{"compound": "near-interface Si dangling-bond defect (three C neighbors) in the polar-face SiO2/4H-SiC stack after substitution of Sb for the undercoordinated atom", "system": "4H-SiC(0001) Si-face/SiO2, interface no. 1, 0.8 Å on the semiconductor side", "method": "r2SCAN", "remark": "one site in one model; the same calculation in HSE06 missed its lab check", "ε(+1/0) − E_VBM, 4H-SiC [eV]": 0.02}